Computed values

With r2SCAN, we obtain for AsLiSr (100) [Pnma] a surface energy of 0.79 J/m².